According to r2SCAN+rVV10, the cubic ordered Ga0.25Al0.75Sb(1 0 0) surface (#215) (terminated by a half layer of Al over 2 Sb, from the bulk band edges) has an EA of 3.84 eV. At the r2SCAN meta-GGA level, the (01-12) surface of Sr4RuO6 (R-3c) (ending in O over 2 Sr, from the bulk band edges) shows a VBM depth below vacuum of 2.98 eV. At the r2SCAN meta-GGA level, the orthorhombic ordered Mg0.75Cd0.25O(1 1 0) surface (#31) (terminated by CdO over MgO) shows a surface formation energy of 1.35 J/m^2. According to r2SCAN meta-GGA, the (100) surface of NiSbS (P213) (ending in SbS over Ni) has a surface formation energy of 0.51 J/m^2.